First-principles data

## Pd3PtSn8 (Pm-3m)
PBEsol results
bulk modulus B$_0$: 95 GPa

## Sr$_2$ZnPBi (Cmc2$_1$)
MACE-MPA-0+D3(BJ) (machine-learned potential) results
bulk modulus B$_0$: 42 GPa

## BaLaSb (I4/mmm)
r2SCAN results
bulk modulus B$_0$: 34 GPa

## ordered Zn$_{0.5}$Mg$_{0.25}$Cd$_{0.25}$S$_{0.75}$Se$_{0.25}$ (Pm)
PBEsol results
bulk modulus B$_0$: 65 GPa

## Ca4PtAu (P4/mmm)
vdW-DF-C09 results
bulk modulus B$_0$: 46 GPa

## Mo$_3$VB$_4$ (Pm)
PBEsol results
bulk modulus B$_0$: 319 GPa

## Al$_2$GaAsSb$_2$ (I-4m2)
PBEsol results
bulk modulus B$_0$: 58 GPa

## Cu$_2$AgMg (I-4m2)
MACE-MPA-0 (machine-learned potential) results
bulk modulus B$_0$: 85 GPa

## Yb$_2$H$_2$BrCl (P4mm)
HSE06 results
bulk modulus B$_0$: 18 GPa

## HgCd$_2$Se$_2$Te (P3m1)
Stillinger-Weber (force field) results
bulk modulus B$_0$: 48 GPa

## Cu$_3$Co$_3$Ta$_2$ (Cm)
PET-OMat-S (machine-learned potential) results
bulk modulus B$_0$: 197 GPa

## Bi$_5$SbTe$_2$S$_7$ (Cm)
MACE-MPA-0+D3(BJ) (machine-learned potential) results
bulk modulus B$_0$: 32 GPa